DFT results

Within LAK ΔSCF on r2SCAN geometries, an In atom (neighbours O at 2.03, 2.12 and 2.17 Å; H at 1.71 Å; nearest metal Zn at 3.03 Å; 1.71 Å from the defect) at an O vacancy holding two H (charge 0; as two H on metals; the missing O was bonded to 2 In and 1 Zn; nearest metals In at 2.1 Å, In at 2.5 Å, Zn at 2.5 Å, Zn at 2.6 Å and Zn at 3.7 Å) in amorphous InGaZnO4 of low density (4.75 g/cm³) (remark: not checked against measurements; a learned potential made the glass) is found to have an In 3d core-level binding energy shift relative to the In average in the defect-free film of 0.24 eV.